At the r2SCAN level, PtRh2O4 in Pm (remark: the magnetic order is undecided) shows a largest atomic moment of 0.24 μB, a magnetisation of 0.06 T, a size of the spin polarisation at Fermi level of 43 % and a lead of parallel spins over the best other order of 0.0 meV per magnetic atom.

At the r²SCAN+U level, CoSbF8 in P-1 shows a largest atomic moment of 2.92 μB, a magnetisation of 0.00 T and a lead of parallel spins over the best other order of -1 meV per magnetic atom.

At the r2SCAN level, FeCaN$_2$ in No. 122 shows a largest atomic moment of 2.40 μB, a magnetisation of 0.00 T, a size of the spin polarisation at Fermi level of 0.0 % and a lead of parallel spins over the best other order of -396.8 meV per magnetic atom.

According to r²SCAN+rVV10, MoCuRb$_2$Cl$_6$ in No. 187 has a largest atomic moment of 1.69 μB and a magnetisation of 0.00 T.